DFT results

[rVV10] La2PbI2 [P-3m1], sheet, 2 layers: cleavage energy Ecl = 0.26 J/m2
[DFT (r2SCAN)] InGa4AlP6 [Pmm2], boron substitutional on gallium (B_Ga) (site 2 of 4), 1 in 8: substitutional energy = 1.36 eV
[hybrid DFT (HSE06)] Nb7C3N4 [P-6m2]: elastic constant C33 = 864.4 GPa, elastic constant C44 = 156.7 GPa, ν (Hill average) = 0.244
[PET-MAD-S 1.6 (machine-learned potential)] Sc3TaNb2C6 [C2/m], (010) surface, 14.3 Å film: specific surface energy = 3.13 J/m2